Calculated properties

According to r2SCAN, Zr7PtSi8 in Cm has an average distance from the Pt site to its 7 nearest neighbors of 2.752 Å.